First-principles data

r2SCAN predicts that MgAlNbWN4 (P3m1) has a shear modulus of 162 GPa and a Young's modulus of 402 GPa. r2SCAN predicts that Mg4Ni2GeO8 (I4/mmm) has a shear modulus of 109.5 GPa and a Young's modulus of 269 GPa. r2SCAN gives GeMoO4 (P2/c) a shear modulus of 140 GPa and a Young's modulus of 353 GPa. r2SCAN predicts that Fe3Co4Al (P4/mmm) has a shear modulus of 121 GPa and a Young's modulus of 304 GPa. r2SCAN predicts that TlOsO3 (R-3) has a shear modulus of 19 GPa and a Young's modulus of 47 GPa. r2SCAN predicts that Ta8Fe16Zn3Ge5 (P4/mmm) has a shear modulus of 95 GPa and a Young's modulus of 239 GPa. r2SCAN gives quaternary Heusler TiFeCoSn a shear modulus of 93 GPa and a Young's modulus of 231 GPa. r2SCAN+rVV10 predicts that LaMgGaTe4 (I222) has a shear modulus of 21 GPa and a Young's modulus of 53 GPa. r2SCAN predicts that lanthanum aluminate (Cmcm) has a shear modulus of 61 GPa and a Young's modulus of 160 GPa. r2SCAN+rVV10 gives defect chalcopyrite ZnGa2Te4 (I-4) a shear modulus of 23 GPa and a Young's modulus of 58 GPa. r2SCAN predicts that Cd3IrO6 (P-31c) has a shear modulus of 33 GPa and a Young's modulus of 91 GPa. r2SCAN predicts that Cu2ZnAs2S3 (Amm2) has a shear modulus of 30 GPa and a Young's modulus of 78 GPa.